DFT results

Crystal  Space group  Case  Method  Result
In2Al2PSb3  Pmm2, #25  -  DFT (PBEsol)  volume 29.3 A^3/atom
Ca2MnFeSi2  P-4m2, #115  shear strain of +4.5% between the [001] and [100] directions  DFT (PBEsol)  net magnetic moment μ 0.51 Bohr magnetons per atom